Computed values

r²SCAN predicts that a neutral aluminum-site vacancy (V(Al)) (next to 8 Al, 2 Nb and 2 W) in Al6WNb (space group C2/m) (24-atom cell, from the pure elements) has a formation energy of 0.75 eV.

PET-OMat-S (machine-learned potential) predicts that a neutral Ni vacancy in YNiAl4 (space group P21/m) (24-atom cell, from the pure elements) has a formation energy of 2.06 eV.

PBEsol gives a neutral selenium-site vacancy (V(Se)) (site 2 of 2) in Sc5MgSe6 (space group C2/m) (36-atom cell, from the pure elements) a formation energy of 3.40 eV.

OFR2 predicts that neutral antisite lutetium on the strontium sublattice (Lu(Sr)) (site 1 of 3) in Lu4Sr3O9 (space group R3) (32-atom cell, from the pure elements) (remark: doubtful: it includes the strain energy of another functional's geometry) has a formation energy of 1.01 eV.

PBEsol gives a neutral Al vacancy in ZrAuAl2 (space group P4/mmm) (32-atom cell, from the pure elements) a formation energy of 2.17 eV.

r²SCAN gives a neutral strontium-site vacancy (V(Sr)) in BeSrAsH (space group P4/nmm) (32-atom cell, from the pure elements) a formation energy of 5.56 eV.

r²SCAN predicts that a neutral magnesium-site vacancy (V(Mg)) (next to 6 Mg and 6 Sc) in Sc4Mg5 (space group I4/mmm) (27-atom cell, Sc-rich) has a formation energy of 1.50 eV.

LDA predicts that a neutral platinum-site vacancy (V(Pt)) in Pd3Pt3Ti2 (space group P6_3/mmc) (48-atom cell, from the pure elements) (remark: doubtful: it includes the strain energy of another functional's geometry) has a formation energy of 3.16 eV.

HSE06 gives a neutral Ag vacancy in Ba2AgCuTe2F2 (space group P-4m2) (32-atom cell, from the pure elements) (remark: doubtful: it includes the strain energy of another functional's geometry) a formation energy of 0.86 eV.

PET-OMat-S (machine-learned potential) predicts that a neutral interstitial hydrogen atom (H(i)) in NiPt9Si5 (space group I-4m2) (30-atom cell, from the pure elements) has a formation energy of 1.35 eV.

MACE-MPA-0 (machine-learned potential) predicts that a neutral interstitial hydrogen atom (H(i)) in Hf2Se3 (space group R-3) (30-atom cell, Se-rich) has a formation energy of -0.10 eV.

HSE06 predicts that a neutral hafnium-site vacancy (V(Hf)) (site 3 of 3) in Zr3Hf3CN3 (space group P1) (30-atom cell, from the pure elements) (remark: doubtful: it includes the strain energy of another functional's geometry) has a formation energy of 2.97 eV.

r²SCAN gives neutral antisite cobalt on the copper sublattice (Co(Cu)) (next to 8 Al, 5 Cu and 1 Ru) in Al5Cu2CoRu2 (space group P4mm) (40-atom cell, from the pure elements) a formation energy of -0.22 eV.

r2SCAN+rVV10 predicts that a neutral copper-site vacancy (V(Cu)) in Al5CuMn4 (space group P4/mmm) (40-atom cell, from the pure elements) (remark: doubtful: it includes the strain energy of another functional's geometry) has a formation energy of 0.73 eV.

MS-PBEl predicts that a neutral nickel-site vacancy (V(Ni)) in Al4Cu2NiIr (space group Cmm2) (32-atom cell, from the pure elements) (remark: doubtful: it includes the strain energy of another functional's geometry) has a formation energy of 1.95 eV.

HSE06 gives a neutral oxygen-site vacancy (V(O)) (4-fold site) in PbZr3O8 (space group I-42m) (24-atom cell, from the pure elements) a formation energy of 1.55 eV.

PBEsol gives neutral antisite cadmium on the tellurium sublattice (Cd(Te)) (site 6 of 6) in Cd8SSeTe6 (space group Cm) (32-atom cell, from the pure elements) a formation energy of 2.67 eV.

SOGGA11 gives a neutral native cadmium interstitial (Cd(i)) in H8CdCuO4Cl4 (space group P-1) (36-atom cell, from the pure elements) (remark: doubtful: it includes the strain energy of another functional's geometry) a formation energy of -0.16 eV.

HSE06 predicts that a neutral nickel-site vacancy (V(Ni)) in CuNiYMg (space group F-43m) (32-atom cell, from the pure elements) (remark: doubtful: it includes the strain energy of another functional's geometry) has a formation energy of 0.51 eV.

r²SCAN predicts that a neutral Tl vacancy (site 1 of 2) in FrTl3I4 (space group Cmmm) (32-atom cell, from the pure elements) has a formation energy of 2.28 eV.

PBEsol predicts that a neutral interstitial nitrogen atom (N(i)) in Zn3Pd (space group C2/m) (32-atom cell, Pd-rich) (remark: doubtful) has a formation energy of 1.80 eV.

MACE-MPA-0 (machine-learned potential) predicts that a neutral Au interstitial in AuAsTe4 (space group C2/m) (36-atom cell, from the pure elements) has a formation energy of 1.01 eV.

r²SCAN predicts that a neutral Pb-on-Br antisite (site 2 of 2) in Na2PbMnBr6 (space group R3) (30-atom cell, from the pure elements) has a formation energy of 4.34 eV.

HSE06 predicts that a neutral sulfur-site vacancy (V(S)) in a sheet of GeS (32-atom cell, Ge-rich) has a formation energy of 2.03 eV.